We ran OFR2 on Y4Al2O [I4/mmm] (on the lattice of Y4In2O) and found that its calculated VBM–CBM gap is 0.00 eV. We ran HSE on triclinic Zn2HgMg3S2Se4 [P1] and found that its calculated VBM–CBM gap is 2.41 eV.